First-principles data

| Compound | Symmetry | System | Method | Remark | Result |
|---|---|---|---|---|---|
| HfSiO4 (hafnium silicate) | No. 141 | Hf-site Mn, charge -1, spin 2, about C2v symmetry, nucleus: Hf with 8 O at 2.01 to 2.28 Å, 3.64 Å from the atom with the most spin, mean of 2 alike | PBEsol on HSE06 geometries | hardly checked against measurements for such a metal; the isotropic part lacks core polarization | Hf-177 isotropic HFCC 0.57 MHz; ¹⁷⁷Hf anisotropic hyperfine parameter b (A∥ = a + 2b) 0.15 MHz |
| C (carbon) | No. 227 | substitutional W dopant, charge -1, spin 1/2, about D2d symmetry, nucleus: C with 3 C at 1.50 Å and 1 W at 1.86 Å, 1.86 Å from the atom with the most spin, mean of 4 alike | DD-PBE0 on HSE06 geometries | - | ¹³C isotropic hyperfine parameter a_iso -13.6 MHz; dipolar part of the ¹³C hyperfine interaction, (A∥ − A_iso)/2 0.60 MHz; local spin population from Voronoi analysis 0.026 electrons |
| insertion RhCl3(g) + SiHCl(g) → Rh(SiHCl2)Cl2(g) | - | - | PW6B95-D3(BJ)//ωB97X-D3(BJ) | the same calculation in ωB97M-V missed its lab check on activation energies; a ground state's spin is unsure | enthalpy change at 298 K from the separated reactants to the singlet activated complex of step 2 of 2 -372.1 kJ mol⁻¹ |
| Si2N2O | Cmc21 | Al on Si's site next to Al on Si's site, charge -1, spin 1/2, about C1 symmetry, nucleus: Si with 1 O at 1.62 Å and 3 N at 1.71 to 1.73 Å, 1.73 Å from the atom with the most spin | DD-PBE0 on HSE06 geometries | - | local spin population from Voronoi analysis 0.005 electrons |
| HfO2/SiO2 gate stack on Si(110) | - | O atom (bonded to 2 Si at 1.68 to 1.75 Å and 1 Hf at 2.20 Å; 4.4 Å from the defect's centre; 1.9 Å into the amorphous SiO2 from the SiO2/HfO2 interface nearest the channel's upper face) at an O vacancy (charge +2; 0.6 Å into the amorphous SiO2 from the SiO2/HfO2 interface nearest the channel's upper face) in a stack | PBEsol ΔSCF on HSE06 geometries | atoms' shifts narrowly missed their lab check; one small model of the interface; includes a wider rearrangement of the stack; a final state kept from drawing electrons into an empty level | change in the same atom's O 1s binding energy on introducing the defect 2.58 eV; initial-state part of the defect-induced O 1s BE shift (same atom, with vs. without the defect) 2.34 eV; final-state contribution to the O 1s core-level shift relative to the same atom without the defect 0.24 eV |
| monoclinic gallium oxide | - | Ga-site Ca complexed with a missing Ga atom, at Ga sites with 4 O neighbors (average 1.84 Å) and 6 O neighbors (average 2.00 Å), spin moment 2 μB in the 0 charge state and 1 μB in the -1 charge state | hybrid DFT (HSE06) | the same atoms are lower as another defect; from an extrapolated curve; such barriers missed their lab check, and real ones can be far lower | height of the crossing point above the initial-state minimum in the configuration coordinate diagram, electron capture at q = 0 0.28 eV |
| amorphous 3:2:1 indium-gallium-zinc oxide | - | O atom (bonded to 3 In and 1 Zn; 2.63 Å from the defect) at an O vacancy holding one H (charge -1; as H on metal; the missing O was bonded to 4 In; nearest metals In at 1.9 Å, In at 2.1 Å, In at 2.4 Å, In at 2.9 Å and Ga at 3.5 Å) | DFT (r2SCAN) | such values missed their lab check; a learned potential made the glass; it may ionize in a larger cell; metals trap two of the electrons, and in HSE06 such forms are almost never as stable as charge +1 | ¹⁷O QCC (C_Q) 3.78 MHz; quadrupolar asymmetry parameter ηQ 0.71 |
| the reaction SiH3N(CH3)2* → SiH2N(CH3)2* + H* on Si-terminated TaSi2(10-12) precovered with 7.9 CH3O per nm² | - | 1.53 nm² cell | r2SCAN+rVV10//rev-vdW-DF2 | the same calculation in rev-vdW-DF2 missed its lab check on clean surfaces' barriers; the layer has a lower arrangement that the search missed; the surface itself rearranges; counts from the reactant's rearranged layer; the top may be too high, as its layer is in a higher form than the reactant's; the search may have missed a lower arrangement of the layer; may include a further rebuilding of the surface; it binds differently on the clean surface | transition-state destabilisation relative to the clean surface, both energies referenced to the gas (positive = less stable) 2.11 eV |
| Si(110)–H (one H per top Si atom) modified by 4.8 nm⁻² of added H | - | recoil ejection of H from the surface, outermost H coordinated to 1 Si of the surface, kicked straight out along the normal, lateral cell area 1.25 nm², 0 K | r2SCAN molecular dynamics | this method missed its lab check on differences between elements' cohesive energies | threshold recoil energy Eth 3.94 eV; ratio of the threshold recoil energy Tth to the fixed-atom removal energy E_rem 1.04 |
| bare WC(0001), ending in W | - | ordered monolayer of the carboxylic acid C19H38O2 (R-COOH → RCOO* + ½ H2, R = octadecyl) | rev-vdW-DF2 | this kind of calculation missed its lab check; at one density or more, a carboxylate has bent over, and binds through its carbon too | most stable coverage by energy per molecule (among 3.9, 4.55 and 5.47) 5.47 molecules/nm² |
| bare rutile SnO2(110) | - | ordered monolayer of the carboxylic acid C13H10O2 (R-COOH → RCOO* + H*, R = biphenyl-4-yl, H* on a surface anion), 2.33 molecules per nm², 1 per cell | rev-vdW-DF2 | this kind of calculation missed its lab check; sensitive to the slab's thickness; such tilts were far too large | cant angle of the chains from the surface normal 57 ° |
| unsupported 6-cation-layer (010) slab cleaved from ferroelectric o-HfO2 (Pca21) | - | polarization along c, NH substituted for O on both surfaces, 1 per surface per 26 Å² cell | HSE06 on r2SCAN+rVV10 geometries | not checked against measurements; the bare film is only metastable | total-energy change per substitution of NH for O on the bare film, with uptake of NH3 and release of H2O (negative when energetically favoured) 1.014 eV |
| zinc blende AlN with Be on 8.33% of the cation sites and Zr on 8.33% of the cation sites | - | stress-free, one quasi-random Al40Be4Zr4N48 cell | r2SCAN+rVV10 | - | average volume per cation 21.16 Å^3 |
| interstitial O2 molecule in InGaZnO4 (amorphous, low density, 5.53 g/cm³) | - | averaged over void-adjacent sites | hybrid DFT (HSE06) | a learned potential made the glass; not checked against measurements; it may sooner change its charge at most sites; a lower hop is often missed; one hop doesn't show how mobile it is | E_mig of the lowest-barrier single jump of O2 at q = 0 1.62 eV |
| the reaction Al(C2H5)(Cp)* → Al(Cp)* + C2H5* on Al/Cu-terminated η2-CuAl(001) (axes b < c < a) | - | - | rev-vdW-DF2 | - | transition-state Al–C bond length for the bond being broken 2.67 Å; abs(ν_imag) at the TS, rigid slab 49 cm^-1; net charge on the adsorbate at the saddle point (Bader partitioning) -0.71 e; E_ZPE(TS) − E_ZPE(IS) 0.02 eV |
| single Ta_Si substitutional defect in the first atomic layer of C54-TiSi2(131) with mixed Si/Ti termination | - | a < b < c setting | RPBE on rescaled rev-vdW-DF2 geometries | the same calculation in rev-vdW-DF2 missed its lab check on pure metals | E_sub (Ta replacing Si, solid Ta and Si as references) 1.70 eV; segregation energy relative to the equivalent site 4.6 Å below the surface (negative if this site is favored) 0.18 eV |
| CH3OH* → CH3* + OH* on PF3-precovered Rh(111) (3.0 PF3/nm²) | - | supercell area of 1.01 nm² | harmonic transition-state theory on optB88-vdW//rev-vdW-DF2 | the same calculation in rev-vdW-DF2 missed its lab check on clean surfaces' barriers | log10(kf/s⁻¹) at 200 °C -5.2; log10(kf/s⁻¹) at 300 °C -2.0; log10(kf/s⁻¹) at 400 °C 0.3; log10 kb (s⁻¹ per site, unit coverages) at 300 °C -2.5; log10(sr) at 300 °C, with sr the reactive sticking coefficient without blocking by the layer -11.3 |
| ZrN (zirconium nitride) | No. 225 | relaxed [111] tensile loading at a fixed hydrostatic pressure of 8 GPa, with the pressurized crystal as the stress and strain reference | RPBE | - | true stress σ at a tensile strain of 15% 46.4 GPa; true stress σ at a tensile strain of 17.5% 53.5 GPa; true stress σ at a tensile strain of 20% 60.2 GPa |
| Si–O bond cleavage in SiF3-OSiH3 (a cluster model of SiO2) by OH⁻ in aqueous solution | - | etchant 1 mol dm⁻³, 1 additional explicit solvent water, associative mechanism | ωB97M-V/SMD//B3LYP-D4 | this method missed its lab check; with so few waters the barrier may be far off | ΔE‡_elec(gas) contribution to ΔG‡ (25 °C) 57.8 kJ mol⁻¹; ΔΔG‡_solv (continuum model, 25 °C) 33.1 kJ mol⁻¹; vibrational zero-point term in the activation Gibbs energy at T = 25 °C -5.7 kJ mol⁻¹; finite-temperature enthalpy correction to the Gibbs free energy barrier (without ZPVE) at 25 °C -1.2 kJ mol⁻¹; entropy term (-TΔS) of the free energy barrier at 25 °C 2.2 kJ mol⁻¹ |
| the reaction SiH2I2* → SiHI2* + H* on Ni/Si-terminated NiSi(111) precovered with 5.2 I per nm² | - | 1.16 nm² cell | harmonic transition-state theory on RPBE//rev-vdW-DF2 | the layer rearranges into a higher form than its reference, and a lower one may exist; an adsorbed state may be short-lived | log10 kb (s⁻¹ per site, unit coverages) at 300 °C 8.3 |
| densified amorphous SiO2 | - | reaction Si-O + NH3 → Si-NH2 + H-O of one molecule with one Si-O bond, at one 1.62 Å bond picked as typical, with the attacked Si bonded to 4 O, and the leaving O to 2 Si at an angle of 137° to the bond | r2SCAN+rVV10 | not checked against measurements; the glass is a bond-switching model; other bonds change too | pre-reaction complex (PRC) formation energy from the free gas molecule and the empty glass host -0.04 eV |
| unpassivated Cu(111) surface | - | reaction C5H5* + H* → CpH (ligand's removal by adsorbed hydrogen; following CpH → C5H5* + H*), 0.88 nm² supercell | transition-state theory on RPBE//r2SCAN+rVV10 | not checked against measurements | log10(k/s⁻¹) at 100 °C -0.6; log10(k/s⁻¹) at 200 °C 2.3; log10(k/s⁻¹) at 300 °C 4.1; log10(k/s⁻¹) at 400 °C 5.4 |
| reaction SiHCl3* → SiCl3* + H* on Si-terminated NiSi2(111) precovered with 5.2 CH2CHCH2 per nm² | - | supercell area of 1.15 nm² | RPBE//rev-vdW-DF2 | the layer has a lower arrangement that the search missed; the surface itself rearranges; the search may have missed a lower arrangement of the layer; no saddle was found on the path; it binds differently on the clean surface | change in peak energy of the proposed reaction pathway from the clean surface, both referenced to the gas phase 0.75 eV |
| OH adsorbed on GaAs(110), with one OH on each top Ga and one H on each top As | - | 0.74 intact molecules per nm² | r2SCAN+rVV10 | the surface is metastable, as it has a lower form; at best metastable, as a reacted form is lower in r2SCAN+rVV10; a bond of the surface opens | Bader charge on the adsorbate (net, positive for electron loss) -0.57 e; vacuum level shift upon adsorption 0.03 eV; size of the Hirshfeld-partitioned spin moment on the adsorbed species 0.21 μ_B |
| the aqueous cleavage of the Al-N bond of AlF2(H2O)-NHAl(OH)2(H2O) (a cluster model of AlN) by HCl | - | 3 further explicit waters, etchant at 1 mol/L, its parts already together, a path on which the metal first binds the new group | r2SCAN-D4/SMD//B3LYP-D4 | this method missed its lab check; the change with temperature is unreliable; the metal has fewer neighbors than in many solids, so may react far more easily than its film; the metal may hold too few waters; ωB97M-V's barriers on metals are below measured ones; forms with a further bridge, which can be much lower, were left out | log10 of the Eyring rate constant per bond (s⁻¹) at 80 °C and 1 M preassociated etchant 2.6 |
| O vacancy near the amorphous La2O3/amorphous HfO2 interface | - | 2.3 Å into a-La2O3 from interface 1, 4 La neighbors (EF = E_VBM of a-La2O3, μ set by O2 molecules) | DFT (r2SCAN) | one site in one model; includes a wider rearrangement of the stack; a lower structure may be missing; not checked against measurements | defect formation energy in charge state +2 -0.03 eV |
| amorphous indium gallium oxide with an atomic In:Ga ratio of 1:2 | - | 13 non-hydroxyl O atoms (those within 4 Å of the defect) at interstitial H (charge -1; as a hydroxyl; nearest metals Ga at 2.5 Å, Ga at 2.6 Å, In at 2.6 Å, Ga at 2.8 Å and In at 2.8 Å) | DFT (r2SCAN) | not checked against measurements; a learned potential made the glass; metals trap two of the electrons, and in HSE06 such forms are almost never as stable as charge +1; includes a lasting rearrangement of the glass; without the cell's charged background, about 0.2 eV higher per unit of positive charge | mean initial-state ΔEB(O 1s) relative to the same atoms with no defect 0.03 eV |
| amorphous 2:1:1 indium-gallium-zinc oxide | - | O atom (neighbours Ga at 1.93 Å (which has 5 O), Zn at 1.98 Å (4 O), In at 2.25 Å (5 O), In at 2.37 Å (5 O); 2.55 Å from the defect) at an O vacancy (charge 0; the missing O was bonded to 1 In, 1 Ga and 1 Zn; nearest metals Ga at 1.4 Å, In at 1.8 Å, Zn at 2.0 Å, In at 3.6 Å and In at 3.8 Å), broadened by 1 eV, energy scale aligned to the experimental peak of ZnO | r2SCAN with half a core hole | not checked against measurements; a learned potential made the glass | cross section at the 1st of 3 maxima in the O K-edge NEXAFS spectrum 1.05 Mb; σ_peak (O K-edge, 2nd of 3 peaks) 1.01 Mb; O K-edge XANES peak cross-section (peak 3 of 3) 0.70 Mb |
| gaseous Cu(nacnac)(PH3) | - | name: (N,N'-dimethyl-2,4-pentanediiminato)(phosphine)copper | G0W0@ωB97X-D3(BJ)//ωB97X-D3(BJ) | not checked against measurements | ionization energy of occupied level 25, counted from the highest, degenerate levels grouped 21.5 eV; ionization energy of occupied level 26, counted from the highest, degenerate levels grouped 21.6 eV; ionization energy of occupied level 27, counted from the highest, degenerate levels grouped 22.1 eV; ionization energy of occupied level 28, counted from the highest, degenerate levels grouped 23.1 eV; ionization energy of occupied level 29, counted from the highest, degenerate levels grouped 23.7 eV; ionization energy of occupied level 30, counted from the highest, degenerate levels grouped 27.3 eV |
| SiO2 layer on Si0.75Ge0.25(110) strained to match silicon in-plane | - | Si dangling bond (backed by three Si, a centre of the Pb family) near the interface, 0.7 Å into the Si0.75Ge0.25 from interface 2, total charge 0, reaction: Si-H + H2O → Si-OH + H2 | r2SCAN + harmonic transition-state theory | one path at one site in one model; the bonds that change differ from those named; the products have a lower arrangement; only H's modes are counted, with one too many at the saddle; no tunnelling; not checked against measurements | kH/kD for the reverse reaction at 125 °C 1.1; kH/kD for the reverse reaction at 400 °C 1.1 |
| inward diffusion of N at the Ru(10-11) surface | - | the most weakly bound atom of an adsorbed layer of 10.6 N atoms/nm² (7 per cell), with the others left on the surface, from its most stable site on the surface to that up to 2.15 Å deep | rev-vdW-DF2 + harmonic transition-state theory | not checked against measurements; metastable, as a structure with two adatoms bonded lies lower; the highest saddle may be that of a move along the surface | log₁₀ rate constant (s⁻¹) at 200 °C -2.5; log₁₀ rate constant (s⁻¹) at 300 °C 0.1; log₁₀ rate constant (s⁻¹) at 400 °C 2.0 |
| monoclinic ZrO2 | P21/c | Cl on O's site next to Ga on Zr's site, charge -1, spin 1/2, on the O site with 3 Zr at a mean 2.09 Å, about C1 symmetry, nucleus: Zr with 7 O at 2.05 to 2.30 Å, 5.64 Å from the atom with the most spin | PBEsol on HSE06 geometries | not checked against measurements; this charge is never the stable one | e²qQ/h (⁹¹Zr) -25.3 MHz |